Computed values

Formula, Symmetry, System, Functional, Remark, Result
diamond (carbon), -, "defect pair of a substitutional As dopant and H in an interstitial position, spin-polarized, total moment 1 μB at charge state +1 and 0 μB at charge state 0, not the lowest-energy structure but a metastable one at charge state 0", DFT-HSE06, the pair isn't bound at some charges; such values missed their lab check, "reorganisation energy λ for q = +1, starting at the q = 0 equilibrium geometry 0.23 eV; mean number of phonons emitted (Huang–Rhys factor) on relaxing in charge state +1 from the charge 0 geometry 2.3; effective phonon frequency ħΩ for charge state +1 in the +1/0 configuration coordinate diagram 98 meV; reorganisation energy λ for q = 0, starting at the q = +1 equilibrium geometry 0.25 eV; mean number of phonons emitted (Huang–Rhys factor) on relaxing in charge state 0 from the charge +1 geometry 2.7; effective phonon frequency ħΩ for charge state 0 in the +1/0 configuration coordinate diagram 91 meV"
4H-carborundum, P6₃mc, "defect pair of a B dopant on a C site and a Mg dopant on a Si site, on the quasi-cubic site of C and the quasi-cubic site of Si, net spin 1 μB at charge -2 and 0 μB at charge -3", DFT-r2SCAN, the pair isn't bound at some charges; one charge would lose its carrier to a band; such values missed their lab check, "reorganisation energy λ for q = -2, starting at the q = -3 equilibrium geometry 0.34 eV; mean number of phonons emitted (Huang–Rhys factor) on relaxing in charge state -2 from the charge -3 geometry 4.5; effective phonon frequency ħΩ for charge state -2 in the -2/-3 configuration coordinate diagram 67 meV; reorganisation energy λ for q = -3, starting at the q = -2 equilibrium geometry 0.33 eV; mean number of phonons emitted (Huang–Rhys factor) on relaxing in charge state -3 from the charge -2 geometry 4.3; effective phonon frequency ħΩ for charge state -3 in the -2/-3 configuration coordinate diagram 67 meV"
2H-aluminium nitride, -, "defect pair of a Ca dopant on an Al site and H in an interstitial position, spin-polarized, total moment 0 μB at charge state 0 and 1 μB at charge state -1, not the lowest-energy structure but a metastable one at charge state -1", DFT-HSE06, one charge is never the lowest (negative U); such values missed their lab check, "reorganisation energy λ for q = 0, starting at the q = -1 equilibrium geometry 3.55 eV"
alpha-quartz silicon(IV) oxide, P3₂21, "defect pair of a S dopant on an O site and Li in an interstitial position, μ_tot(q = 0) = 1 μB, μ_tot(q = -1) = 0 μB", DD-r2SCAN, one charge is never the lowest (negative U); such values missed their lab check, "reorganisation energy λ for q = 0, starting at the q = -1 equilibrium geometry 2.28 eV; mean number of phonons emitted (Huang–Rhys factor) on relaxing in charge state 0 from the charge -1 geometry 82; effective phonon frequency ħΩ for charge state 0 in the 0/-1 configuration coordinate diagram 25 meV; reorganisation energy λ for q = -1, starting at the q = 0 equilibrium geometry 1.93 eV; mean number of phonons emitted (Huang–Rhys factor) on relaxing in charge state -1 from the charge 0 geometry 64; effective phonon frequency ħΩ for charge state -1 in the 0/-1 configuration coordinate diagram 26 meV"